Calculated properties

Task: estimate the r2SCAN+rVV10 on rev-vdW-DF2 geometries result for an ordered monolayer of the carboxylic acid C11H5F17O2 (R-COOH → RCOO* + H*, R = 1H,1H,2H,2H-perfluorodecyl, H* on a surface anion) on clean Cu2O(111) (remark: not checked against measurements; a non-stoichiometric surface may be more stable; a small difference, which magnifies errors; at one density or more, protons moved, so the layer isn't quite the equation's product; at one density or more, includes a rearrangement of the surface; at one density or more, the reference surface relaxed to a lower form).
Answer: energy change per molecule added on taking the packing density from 1.61 to 2.15 per nm² (negative if energy is released) -2.4 eV